LDA gives AlN (#216) (+1.5% shear strain between [110] and [001]) a hole mass (harmonic mean over directions) of 0.666 m_e, an energy relative to the unstrained cell of 1.356 meV/atom and a shear stress of 2.824 GPa.